[r2SCAN-L] PtNiSi (P4/nmm): formation energy from the elements = -0.6 eV per atom